{"formula": "Ba3CdP2O", "sg": "P4/mmm", "xc": "HSE06@PBE", "theoretical bandgap [eV]": 1.22}